Calculated properties

Co5 Cu3 (Pmm2, #25) by PET-OMat-S (machine-learned potential) -> bulk modulus B0 175 GPa
Nb1 Ni1 V4 (F-43m, #216) by PBEsol -> bulk modulus B0 183 GPa
Cu3 Mg1 S2 Se1 Te1 (Pm, #6) by PET-OMat-S (machine-learned potential) -> bulk modulus B0 61 GPa
Al2 Cu1 Pt1 (Cmme, #67) by PET-OMat-S (machine-learned potential) -> bulk modulus B0 148 GPa